{"formula": "indium(I) fluoride", "sg": "Pbcm", "xc": "r2SCAN+rVV10", "bulk modulus [GPa]": 21}